Calculated properties

Within rev-vdW-DF2, MgGeSn4O6 (P4mm, no. 99) (pressure: 3 GPa) is found to have a relative volume variation of -8.243 %.
Ag2CuAl intermetallic (P4/mmm, no. 123) (pressure: 4 GPa) was studied in PBEsol, where its relative volume variation equals -2.852 %.
tin rhenium selenide (SnReSe4) (P3m1, no. 156) (pressure: 0.5 GPa) was studied in rev-vdW-DF2, where its relative volume variation equals -1.461 %.
Within PBE, PbHfO2S (P4/mmm, no. 123) (pressure: 6 GPa) is found to have a relative volume variation of -4.741 %.
MgCdNF (P3m1, no. 156) (pressure: 6 GPa) was studied in PBEsol, where its relative volume variation equals -6.361 %.
Within LDA, Al4C2Ge (R3m, no. 160) (pressure: 8 GPa) is found to have a relative volume variation of -7.601 %.
scandium aluminum oxide (ScAlO3) (I4/mcm, no. 140) (pressure: 6 GPa) was studied in PBEsol, where its relative volume variation equals -2.716 %.
aluminum zirconium carbide (Al4ZrC4) (P-3m1, no. 164) (pressure: 8 GPa) was studied in r2SCAN, where its relative volume variation equals -3.928 %.
Within PBE, ordered Hg0.5Cd0.5Se (P3m1, no. 156) (pressure: 2 GPa) is found to have a relative volume variation of -4.047 %.
Within PBEsol, barium iron molybdenum selenide (Ba2FeMoSe6) (I4/m, no. 87) (pressure: 3 GPa) (remark: doubtful) is found to have a relative volume variation of -5.016 %.
AgCu4NiSn2 intermetallic (R3m, no. 160) (pressure: 4 GPa) was studied in PBEsol, where its relative volume variation equals -2.794 %.
Within PBEsol, Nb2S5 (I4/mmm) (at 4 GPa) is found to have a relative volume variation of -8.211 %.